HNEt2 adsorbed on Si(100)-(2×1), with one Cl on each dimer atom, coverage 0.85 per nm², intact
functional: r²SCAN+rVV10
nearest nonbonded approach of adsorbate N to surface Cl: 3.23 Å